First-principles data

Cs2NaFeI6 (P-3m1); PET-OMat-S (machine-learned potential); volume 45.2 Å³ per atom
Ag5Au3 (P2/m); GGA-PBEsol; lowest optical phonon at the zone centre (negative if imaginary) 59.27 cm⁻¹
Sc3As2Se (P6_3/mmc), ε_[0001] = +3%, uniaxial; r²SCAN; lattice constant a 3.839 Å; lattice constant c 19.72 Å; density 4.797 g/cm³; mean distance to the nearest neighbour 2.719 Å; shortest distance from Se to its first shell of neighbours 2.857 Å; longest distance from Se to its first shell of neighbours 2.857 Å
Au2ZnGa3 (Pn-3m); HSE; bulk modulus 89 GPa
LaAuZn2Si (Imm2), ε_[100] = +2.4%, uniaxial; r²SCAN; volume 19.5 Å³ per atom
Sr6CTeCl6 (P4/mmm); PET-OMat-S (machine-learned potential); volume 32.2 Å³ per atom
K2CaTa2O7 (I4/mmm); LDA; bulk modulus 122 GPa
PbPtO3 (Cmcm), keeping the BaPtO3 lattice; r²SCAN; mean electron effective mass 0.81 electron masses
Rb4O8ICl3 (Imm2); GGA-PBEsol; theoretical band gap 1.40 eV
Sc2BiSbSe6 (Cm), under +3% shear between [001] and [010]; LDA; theoretical smallest direct gap 1.010 eV
C18H14O2S2 (P-1); HSEsol; theoretical smallest direct gap 1.605 eV
ordered SnAs0.25P0.75 (Pm-3m); r²SCAN; bulk modulus 80 GPa
Ba2MgSeO6 (Fm-3m); r²SCAN; lattice constant a 7.963 Å; density 6.235 g/cm³; mean distance to the nearest neighbour 2.062 Å
Ga2Al2NP3 (P3m1); GFN1-xTB (tight binding); volume 19.7 Å³ per atom
SbGaBr6 (R-3); MS2; hole mass (harmonic mean over directions) 1.180 m_e
Sn2PtS6 (P-3m1); RPA@r2SCAN; formation energy -0.57 eV per atom
URh2Ge2 (I4/mmm), ε_[100] = +2.4%, uniaxial; GGA-PBEsol; lattice constant c 10.29 Å; density 11.54 g/cm³; mean distance to the nearest neighbour 2.567 Å; shortest distance from Rh to its first shell of neighbours 2.433 Å; longest distance from Rh to its first shell of neighbours 2.454 Å; mean transverse strain -0.870 % [measured: unstrained URh2Ge2 (ThCr2Si2 type, I4/mmm): a = 4.155, c = 9.771 Å (polycrystal)]
Zr3S2Se2Te2 (P-3m1), P-3m1 configuration, 0% heteroatomic pairs; r2SCAN+D3(BJ); density 5.264 g/cm³; mean distance to the nearest neighbour 2.680 Å
YAg2In2 (I4/mmm); GGA-PBEsol (remark: without LO-TO splitting); highest zone-center phonon frequency 205 cm⁻¹
Hf2Te (C2/m), (001) in-plane biaxial strain of +3%; GGA-PBEsol; volume 24.0 Å³ per atom
Cr3Co (Pm-3n); LDA (remark: doubtful); formation energy 0.01 eV per atom
Sc4Ru3Pd (Cmmm); GGA-PBEsol; volume 16.1 Å³ per atom
Cs2NaInClF5 (I4mm); HSE06+BSE; binding energy of the lowest direct exciton 1.470 eV; energy of the lowest bright exciton 4.518 eV; refractive index at 589 nm with excitons 1.622
tetragonal Zn3P2; PBEsol+D3(BJ); theoretical band gap 0.24 eV [measured: band gap = 1.5 eV]
Ta7NbC4 (Pm); SCAN (remark: doubtful: it includes the strain energy of another functional's geometry); formation energy -0.61 eV per atom
PbGe3S4 (Pmmm); HSE (remark: doubtful: it includes the strain energy of another functional's geometry); formation energy -0.17 eV per atom
Pt5SnSb (P4/mmm); OFR2; density of states within about 0.2 eV of the Fermi level 0.425 states/eV per atom
Bi4S3 (R-3m), keeping the Sb4S3 lattice; rev-vdW-DF2; theoretical band gap 0.00 eV
Mn2B (I4/mcm); LDA; density of states within about 0.2 eV of the Fermi level 0.809 states/eV per atom
HfIrCuIn (F-43m); optPBE-vdW; formation energy -0.42 eV per atom
AlC4O2F2 (P-1); r²SCAN (remark: doubtful: it includes the strain energy of another functional's geometry); formation energy -0.98 eV per atom
CS2 (Cmce), under 4 GPa; r2SCAN+D3(BJ); lattice constant a 5.601 Å; lattice constant b 5.021 Å; density 2.119 g/cm³; mean distance to the nearest neighbour 1.548 Å; mean distance from the S site to its first shell of neighbours 1.548 Å [measured: CS2 (phase not stated) at ambient pressure: density = 1.5539 g/cm³ (157.5 K)]